Simulation summary

Compound; Symmetry; Theory; Result
K3F2Br; Immm; SG4; θ_D from the mean sound velocity 224.5 K
Ru-Pt-Cu-Al compound RuPt3Cu2Al6; I4mm; PET-MAD-S 1.6 (machine-learned potential); average volume per atom 14 Å³ per atom
Be2ZnCdS4 (beryllium zinc cadmium sulfide); Pc; DFT-PBEsol; "harmonic average of the effective mass of holes over crystal directions 0.550 m_0; G_H 39.50 GPa; modulus of elasticity (Hill average) 102.0 GPa; Poisson's ratio from the Hill-averaged bulk and shear moduli 0.292; v_L (polycrystal) 5.922 km/s"
NaAg3ZrTe4 (sodium silver zirconium telluride); P-43m; r2SCAN+rVV10; conduction-band effective mass 1.13 m_0